First-principles data

HSE06 ΔSCF on r²SCAN+rVV10 geometries run on clean (-111) face of HfO2 in the monoclinic phase, surface Hf atom (bonded to 6 O, and to Cl of the adsorbate; 1.3 Å below the adsorbate-free surface's top heavy atom; one of 2 alike) beside reacted Cl2 (split into Cl (on O) and Cl (on Hf)), adsorption density 0.76 nm⁻² (remark: its lab check passed, but had no case like this; other products may be lower; less sure for a transition metal in a compound) finished: core-level Hf 4f7/2 binding-energy shift (relative to the substrate's own line) = 0.15 eV